Crystal	Symmetry	System	Theory	Calculated minimum direct energy gap [eV]
rhombohedral ordered In0.8Al0.2P0.6As0.4(11-20) surface	R3m, no. 160	d_slab = 4.2 Å	HSE03	2.454
monoclinic S2Se4Sn3	C2/m, no. 12	isolated sheet, 2 monolayers	PBE+rVV10L	0.750